Simulation summary

- Ga4P3Bi in Amm2: CHGNet 0.3.0+D3(BJ) (machine-learned potential) volume 22 Å3/atom